compound & case & method & remark & hafnium 4f7/2 core-electron binding energy shift (ΔCEBE) from the same level in the substrate [eV] & Hf 4f7/2 initial-state shift vs. the substrate line [eV] & final-state component of the Hf 4f7/2 CLS (referenced to the substrate line) [eV] \\
\hline
OH-terminated m-HfO$_2$($\bar{1}$11) (terminal OH: 2.3 nm⁻², bridging OH: 2.3 nm⁻²) & surface Hf atom (bonded to 6 O, and to O of the adsorbate; 1.8 Å below the adsorbate-free surface's top heavy atom) beside intact adsorbed EtOH, at a coverage of 0.76/nm² & r2SCAN ΔSCF on r2SCAN+rVV10 geometries & its lab check passed, but had no case like this; less sure for a transition metal in a compound & 0.16 & 0.09 & 0.07 \\